First-principles data

Task: estimate the r2SCAN+rVV10 and r2SCAN result for SnZnSbP (Cc).
Answer: C46 -0.6 GPa

Q: What does r²SCAN give for barium monoaluminate (Ama2)?
A: The C11 is 169 GPa, the C12 is 73.9 GPa, the C13 is 40.4 GPa, the C22 is 169 GPa, the C23 is 67.9 GPa and the C33 is 132 GPa.

Q: What does r²SCAN give for Pb2ZrTiO6 (Cm)?
A: The C44 is 72.6 GPa, the C55 is 64.3 GPa, the C66 is 10.5 GPa, the C15 is -6.0 GPa, the C25 is 8.8 GPa and the C35 is 23.7 GPa.

Task: estimate the r2SCAN and HSE06 result for AlFeGd3S7 (P63).
Answer: C11 100 GPa, C12 48.9 GPa, C13 47.0 GPa, C33 102 GPa and C44 37.0 GPa

Task: estimate the r²SCAN result for Ti6Sr2O11N2 (Cm).
Answer: C11 181 GPa, C12 114 GPa, C13 86.8 GPa, C22 307 GPa, C23 108 GPa and C33 246 GPa

Q: What does r²SCAN give for Zn2MgSe3 (Cc)?
A: The C46 is -9.3 GPa.

Q: What does r2SCAN and HSE06 give for GaMnLa3S7 (P63)?
A: The C11 is 109 GPa, the C12 is 37.2 GPa, the C13 is 47.2 GPa, the C33 is 68.1 GPa and the C44 is 36.0 GPa.

Q: What does r²SCAN give for La4NS3Cl3 (P63mc)?
A: The C11 is 91.9 GPa, the C12 is 50.8 GPa, the C13 is 35.8 GPa, the C33 is 112 GPa and the C44 is 18.1 GPa.

Q: What does r2SCAN and HSE06 give for AgCuF6 (P312)?
A: The C11 is 104 GPa, the C12 is 46.7 GPa, the C13 is 63.1 GPa, the C33 is 134 GPa, the C44 is 60.6 GPa and the C15 is 11.8 GPa.

Q: What does r²SCAN give for Cu2YLaO2S2 (P4mm)?
A: The C11 is 192 GPa, the C12 is 50.5 GPa, the C13 is 63.4 GPa, the C33 is 122 GPa, the C44 is 21.6 GPa and the C66 is 48.5 GPa.

Q: What does PBEsol+U give for GeTa3P6O24 (R3)?
A: The C11 is 143 GPa, the C12 is 26.2 GPa, the C13 is 48.7 GPa, the C33 is 71.2 GPa, the C44 is 56.8 GPa and the C14 is -9.3 GPa.

Task: estimate the r²SCAN result for InSbP4O14 (Pna21).
Answer: C11 131 GPa, C12 21.1 GPa, C13 22.1 GPa, C22 167 GPa, C23 22.1 GPa and C33 146 GPa